Simulation summary

a Σ11(113) grain boundary in Cu with S for its tight atom
functional: PET-MAD (a learned potential)
segregation energy per defect: 0.145 eV
boundary energy: 0.564 J/m²
excess volume: 1.61 Å

wide sample 7 of the contact of amorphous Ti$_{0.50}$Si$_{0.50}$ on silicon with Si replaced by Sn at plane 3, site 1 (4 Si neighbours)
functional: r2SCAN meta-GGA
volume added by the dopant: 5.36 Å³
energy left once the dopant is taken out: 0.0026 eV
volume change left once the dopant is taken out, in size: 0.33 Å³

oxygen on Mo_ML/Re(0001)
functional: the mean of r2SCAN and BEEF-vdW
O adsorption energy at 1/4 ML: -4.36 eV
O adsorption energy from 1/4 to 1/2 ML: -4.22 eV
O adsorption energy from 1/2 to 1 ML: -3.42 eV
change in work function at 1/4 ML: 0.00 eV
upright O vibration at 1/4 ML: 516 cm⁻¹
energy of swapping the top two layers under oxygen: 0.48 eV/atom

(20-23) grain boundary in ruthenium containing a monovacancy at its compressed site
functional: LDA (CP2K, on a learned potential's structure)
specific resistance: 0.6728 fΩ m²

Si/amorphous Ti$_{0.50}$Si$_{0.50}$ interface (sample 19) with Ga in place of Si at site 4 of layer 2 (neighboring atoms: 1 Ti and 4 Si)
functional: a tunnelling model on r2SCAN (VASP, relaxed)
log10 of the contact resistivity in Ω cm²: -9.20

oxygen on Fe_ML/Ni(111)
functional: r2SCAN (our DFT code)
remark: may be unconverged
change in work function at 1/4 ML: 0.48 eV

O hopping along Si⁰-Si³⁺-O at a Si(001)/SiO2 interface, model B (entry 5: Si-Si 2.34 Å, Si-O-Si 137°)
functional: PET-MAD (a learned potential)
energy change in the hop: 4.84 eV
migration barrier: 5.62 eV

a (10-13) grain boundary in Ru with C in hole 1 and O in hole 2 and C in hole 3
functional: r2SCAN meta-GGA
segregation energy per defect: -0.827 eV
boundary energy: -0.99 J/m²
excess volume: 0.913 Å
specific resistance: 1.028 fΩ m²

S in a void of the film (site 3, with 4 Ti, 2 Ge and 1 Si as neighbours) at a contact of amorphous Ti0.62(Si,Ge)0.38 on Si0.5Ge0.5, sample 3
functional: PET-MAD (a learned potential, unrelaxed)
segregation energy from the bulk: 1.84 eV

Cu Σ19(331) GB with Si substituting for Cu at the open site in the 2× supercell
functional: PET-MAD (a learned potential)
segregation energy per defect: -0.0375 eV
boundary energy: 0.891 J/m²
excess volume: 0.691 Å

single Ge jump along O-Si-O (central Si in the +4 oxidation state) at the SiO$_{2}$-on-Si(110) interface (model A, site no. 1, Si-O-Si bond angles 125° and 138°)
functional: PET-MAD (a learned potential)
formation energy relative to the atom in crystalline Si: 4.14 eV
energy change in the hop: 0.454 eV

O on Re(0001) under -1% strain
functional: PET-MAD (a learned potential)
O adsorption energy at 1/4 ML: -4.79 eV
O adsorption energy from 1/4 to 1/2 ML: -4.68 eV
O adsorption energy from 1/2 to 1 ML: -3.81 eV
upright O vibration at 1/4 ML: 539 cm⁻¹